crystal	case	functional	remark	stacking energy relative to AbC AbC [meV per unit cell]
a bilayer of ZrSSe (S-Zr-Se from the bottom) on ZrS2 in AbC BcA stacking	sites lettered from the bottom, anions in capitals, strained to a common lattice	HSE06-D3(BJ) on r²SCAN+rVV10 geometries	not checked against measurements; sensitive to the layer spacing, which this method didn't relax	32.28